OFR2 gives PbS8Sn3 (#148) (remark: doubtful: the cell and its end members may not have kept one structure) an alloy formation enthalpy from the Pa-3 parent compounds PbS2 and SnS2 of -1.070 meV/atom.